{"formula": "trigonal HfSiC2", "sg": "P3m1", "case": "As substituting for C (As_C) (next to 1 Si), on 1 of 16 sublattice sites", "xc": "LAK", "remark": "doubtful: it includes the strain energy of another functional's geometry", "ΔE_sub [eV]": 3.40}